Crystal & Space group & Method & n$_{a}$(589 nm) & n (E ∥ b, λ = 589 nm) & Refractive index along the c axis at 589 nm \\
\hline
AgPdCrO4 & Imma & r2SCAN+U shifted to the HSE06 gap & 4.07 & 3.61 & 4.04 \\